{"compound": "Al1 Cu6 Zn5", "space_group": "No. 12", "system": "Mn substituting for Cu (MnCu) (next to 1 Al and 7 Zn), substitution level 1/18", "method": "r2SCAN", "lattice parameter a [Å]": 4.157, "cell length b [Å]": 12.48, "unit-cell parameter c [Å]": 5.835, "mean distance between the dopant and its 8 nearest neighbours [Å]": 2.617, "relative change in volume per atom [%]": 0.885}
{"compound": "Al3 In1 La2 Pd4", "space_group": "No. 21", "method": "r2SCAN", "lattice parameter a [Å]": 6.296, "cell length b [Å]": 6.421, "unit-cell parameter c [Å]": 10.13}
{"compound": "cinnabar-type mercury selenide", "space_group": "No. 154", "system": "Ge substituting for Se (GeSe), substitution level 1/12", "method": "r2SCAN+D3(BJ)", "lattice parameter a [Å]": 4.295, "unit-cell parameter c [Å]": 9.730, "mean distance between the dopant and its 2 nearest neighbours [Å]": 2.538, "relative change in volume per atom [%]": -1.208}
{"compound": "ilmenite-type nickel titanate", "system": "Pt substituting for Ti (PtTi), substitution level 1/8", "method": "r2SCAN", "lattice parameter a [Å]": 5.036, "unit-cell parameter c [Å]": 13.77, "mean distance between the dopant and its 6 nearest neighbours [Å]": 2.037, "relative change in volume per atom [%]": 0.578}